Computed values

We ran HISS on a Si vacancy near the interface of pseudomorphic Si0.5Ge0.5 on Si(001) (3.4 Å into the Si from interface 1, at a site bonded to 4 Si) (remark: one site in one model; the defect moves or rebonds away from this site; the same calculation in HSE06 missed its lab check) and found that its trap energy E_T − E_V for the 0/-1 transition, with respect to the Si0.5Ge0.5 valence band is 0.37 eV and its trap energy E_T − E_V for the -1/-2 transition, with respect to the Si0.5Ge0.5 valence band is 0.63 eV.
We ran HSE06 on a Si dangling bond with back-bonds to two Si and one Ge near the interface between the HfO2/SiO2 bilayer and Si0.5Ge0.5(001) pseudomorphic to Si (0.6 Å into Si0.5Ge0.5 from interface 1 (top (001) face of Si0.5Ge0.5, in contact with SiO2)) (remark: one site in one model; this method failed its lab check on Si and SiC) and found that its trap energy E_T − E_V for the 0/-1 transition, with respect to the Si0.5Ge0.5 valence band is 0.30 eV, its conduction band minimum of Si0.5Ge0.5 minus the (0/-1) charge transition level is 0.44 eV, its E_t − E_v (0/-1), a-SiO2 is 4.79 eV, its energy from the 0/-1 transition level up to the amorphous SiO2 CBM is 2.68 eV, its E_t − E_v (0/-1), a-HfO2 is 4.01 eV and its energy from the 0/-1 transition level up to the amorphous HfO2 CBM is 1.55 eV.
When a Ge dangling bond (backed by two Si and one Ge) near the interface of SiO2 on relaxed Si0.5Ge0.5(001) (0.5 Å into the Si0.5Ge0.5 from interface 2) is calculated with HSE06 (remark: one site in one model; this method failed its lab check on Si and SiC), the trap energy E_T − E_V for the 0/-1 transition, with respect to the Si0.5Ge0.5 valence band is 0.14 eV, the conduction band minimum of Si0.5Ge0.5 minus the (0/-1) charge transition level is 0.79 eV, the E_t − E_v (0/-1), a-SiO2 is 4.40 eV and the energy from the 0/-1 transition level up to the amorphous SiO2 CBM is 3.07 eV.